Calculated properties

[rev-vdW-DF2] MoOCl4 adsorbed on the clean TiN(100) surface, coverage 0.86 per nm², intact (remark: partly dissociated, with a bond stretched by over 18%): shortest bond from adsorbate O to surface Ti = 1.92 Å